Computed values

1. AuSn2Sb2 in C2/c, (001) surface, 9.8 Å film: DFT (PBEsol) D(E) averaged from about 0.2 eV below to about 0.2 eV above E_F 0.360 states/eV per atom
2. TaNbO₅ (tantalum niobium oxide) in P2₁/m: DFT (PBEsol) shortest interatomic distance 1.797 Å
3. SrZnNF in P4/nmm, (100) surface, 7.3 Å thin film: AM05 E_vac − E_CBM 3.09 eV
4. SnO₂ (tin oxide) in I4/m, (100) surface, 16.2 Å thin film: HSE06@PBE calculated VBM–CBM gap 2.02 eV; vs measured: bulk SnO2 (P42/mnm): band gap = 3.54 eV
5. γ-Nb₄N₃: DFT (PBEsol) cell length a 4.360 Å, unit-cell edge length c 8.577 Å; vs measured: a = 4.386, c = 8.683 Å (γ)
6. ordered Sn₀.₁₂₅Si₀.₈₇₅C in F-43m: DFT-LDA bulk elastic modulus 216 GPa
7. MgZnO2 in R-3m, (11-20) surface, 8.9 Å film: DFT-LDA mean NN distance 2.018 Å, slab thickness between the outermost nuclei 7.349 Å, shortest interatomic distance 1.979 Å
8. MoOSe in P2₁3, indium substitutional on molybdenum (In_{Mo}), doped with 25% indium: DFT (r2SCAN) D(E) averaged from about 0.4 eV below to about 0.4 eV above E_F 0.629 states/eV per atom